| Formula | Space group | Method | ion-clamped dielectric constant (r²SCAN) |
|---|---|---|---|
| BeSnF4 | P4/n | r2SCAN | 2.75 |
| BaPtF6 | R-3 | r2SCAN | 2.73 |
| Lu₂O₂IBr | No. 51 | r2SCAN | 4.04 |
| lutetium magnesium scandium selenide (LuMgScSe₄) | No. 74 | r2SCAN | 6.13 |
| B₂O₃ | No. 5 | r2SCAN | 1.48 |
| RbZnPO₄ | No. 4 | r2SCAN | 2.53 |
| sodium bismuth titanium oxide (NaBiTi₂O₆) | No. 146 | r2SCAN | 5.92 |
| rubidium magnesium hafnium fluoride (RbMgHfF₇) | No. 63 | r2SCAN | 2.16 |
| ZrTiN₂Cl₂ | No. 11 | r2SCAN | 5.92 |
| indium chloride (InCl) | No. 225 | r2SCAN | 5.50 |
| Na₄GeO₄ | No. 2 | r2SCAN | 2.56 |
| sodium platinum selenide (Na₂PtSe₂) | No. 36 | r2SCAN | 6.67 |
| Sr₂PI | No. 166 | r2SCAN | 5.14 |
| Cs₂SrBr₂Cl₂ | No. 24 | r2SCAN | 2.71 |
| indium protactinium fluoride (InPaF₈) | No. 81 | r2SCAN | 2.97 |
| CuPt-ordered In₀.₅Ga₀.₅P | No. 160 | r2SCAN | 9.71 |
| K₂Ge₂O₅ | No. 146 | r2SCAN | 2.76 |
| Cs₂AsF₅ | No. 107 | r2SCAN | 2.17 |
| MgBeSi₂N₄ | No. 31 | r2SCAN | 4.19 |
| calcium magnesium cadmium nitride (Ca₂Mg₃CdN₄) | No. 156 | r2SCAN | 6.02 |
| Be₂GeSiN₄ | No. 6 | r2SCAN | 4.55 |
| Ca₂Al₂(B₂O₅)(BO₃)₂ | No. 2 | r2SCAN | 2.53 |
| matlockite-type PbBrF | - | r2SCAN | 4.95 |
| ordered Cs₀.₂₅Rb₀.₇₅Cl | No. 229 | r2SCAN | 2.63 |